Within PBEsol, a (110) slab of Ca2CdAs2 in No. 36 (12.4 Å film) is found to have an IP of 3.25 eV.
K2PdTe2 in No. 71 was studied in HSE06, where its theoretical VBM–CBM gap equals 0.91 eV.
A neutral Ir vacancy (VIr) in Nb3Ru7Ir2 in No. 115 (48-atom cell) was studied in PBEsol (remark: doubtful: the average over energy may be far from the value at the Fermi level itself, and can even change the other way), where its average DOS within approximately ±0.4 eV of the Fermi level equals 0.989 states/eV per atom.
Within r2SCAN, substitutional Cl on the O site (ClO) in LaLuCu2O2Se2 in No. 99 (1 in 8) is found to have a cell length a of 3.994 angstrom, a c-axis length of 8.747 angstrom, a doped-site bond distance d_avg, averaged over the 4 nearest neighbours of 2.625 angstrom and a relative change in mean atomic volume of 2.814 %.